DFT results

Within r2SCAN meta-GGA, SrBa<sub>8</sub>B<sub>6</sub>N<sub>12</sub> (#221) is found to have an electron occupation of the 5p subshell per barium atom of 6.0, a centre of gravity of the occupied Ba 5p states with respect to the top of the valence band of -11.92 eV, an electron occupation of the 2p subshell per boron atom of 1.6, a centre of gravity of the occupied B 2p states with respect to the top of the valence band of -2.85 eV, an electron occupation of the 2p subshell per nitrogen atom of 4.5 and a centre of gravity of the occupied N 2p states with respect to the top of the valence band of -2.08 eV.